Simulation summary

Formula	Symmetry	System	Theory	Average electron effective mass [m_0]
Bi2La4O9	P1, triclinic	carriers: electrons	HSE06 with spin-orbit coupling where it matters, over all directions	1.58
MgCdGe2P4	I-4	-	r2SCAN, without spin-orbit coupling, over all directions	0.39
MoYO3	Pnma, orthorhombic	-	r2SCAN+U+rVV10, without spin-orbit coupling, over all directions	1.18
Pt3P2S8	P-3m1	-	DFT (r2SCAN)	1.11
Bi2Sr3BaO	I4mm, tetragonal	-	HSE06 with spin-orbit coupling where it matters, over all directions	0.22
Bi4O7	P-1	-	HSE06 with spin-orbit coupling where it matters, over all directions	1.13
CdBa2Ge2O7	P-421m, tetragonal	-	r2SCAN+rVV10	0.40
zircon VScO4	-	-	HSE06 with spin-orbit coupling where it matters, over all directions	1.08
Sn6GeO8	F-43m, cubic	-	HSE06 with spin-orbit coupling where it matters, over all directions	0.49
KSnSO4F	P-1, triclinic	-	r2SCAN+rVV10	1.12
ZnSrO2	Pnma, orthorhombic	-	r2SCAN, without spin-orbit coupling, over all directions	0.35
SnLa2CaO6	R-3, rhombohedral	-	r2SCAN, without spin-orbit coupling, over all directions	0.86
MgSb2O6	P42/mnm	-	HSE06 with spin-orbit coupling where it matters, over all directions	0.32
SnTi2O6	P-31m, trigonal	-	HSE06 with spin-orbit coupling where it matters	0.82
PtAgPS2	P21/c, monoclinic	-	DFT (r2SCAN)	0.50
HgGeN2	Pna21, orthorhombic	-	HSE06 with spin-orbit coupling where it matters, over all directions	0.14